Simulation summary

| Compound | Case | Theory | Remark | Result |
|---|---|---|---|---|
| methylated amorphous SiO2 (a model of SiOCH), with 2.8 Si-CH3 and 1.4 OH per nm² | reaction O-H* + SiPh(OMe)3 → O-SiPh(OMe)2* + MeOH (SiPh(OMe)3 = trimethoxy(phenyl)silane), 1.45 nm² cell | HSE06-D3(BJ)//r2SCAN+rVV10 | r2SCAN+rVV10 missed its lab check on barriers; one patch of a glass that a learned potential made; the slab may have a lower form | barrier height measured from the adsorbed state 1.46 eV; transition-state energy referenced to the reactants at infinite separation 0.17 eV |
| Si(100)-(2×1):H with one H on each dimer atom | etch step H2O2(g) → H2O (near the surface, with no covalent bond to it) + O (on its neighbour Si and a further Si), with the surface's Si-Si parted (the first reaction of H2O2 near the Ge-Si back bond of (*Si)2(*SiH)GeH; Ge in place of the reacting Si atom), periodic surface cell, 1.18 nm² in area | r2SCAN+rVV10 | this method missed its lab check on barriers; another bond may react more easily | barrier height measured from the adsorbed state 0.74 eV; energy of the TS referenced to the separated reactants 0.45 eV; activation barrier in the reverse direction 5.41 eV; max_(i<j) (Ej − Ei) along the reaction path 0.74 eV |